{"formula": "Sc2Zn3Al", "sg": "P63/mmc", "case": "(10-10)-oriented surface, 9.1 Å film", "xc": "r2SCAN meta-GGA", "surface energy [J/m²]": 1.44}
{"formula": "WTiO4", "sg": "P21212", "case": "(100)-oriented surface, 7.0 Å film", "xc": "r2SCAN meta-GGA", "surface energy [J/m²]": 1.47}